DFT results

compound & system & method & ω$_{harm}$ [cm-1] \\
\hline
(001) face of silicon (2×1 structure, rest of the surface covered with H) & band of the Si-Cl stretch of Cl bonded to Si (one mode per cell) at the reacting site before the step Cl* + H* → HCl(g) (with both atoms from the first of two neighbouring top atoms that aren't dimerised (SiH-Cl and SiH-H); each site atom also has an outer H), lateral cell size 2.4 nm² & PBEsol & 521 \\